Computed values

compound & case & method & remark & energy relative to the average O site (charge +1) [eV] \\
\hline
H_i in a-InGaZnO₄ (quench rate 270 K/ps) & mean over O sites bonded to 1 In + 1 Ga + 2 Zn & r²SCAN & a learned potential made the glass; not checked against measurements & 0.08 \\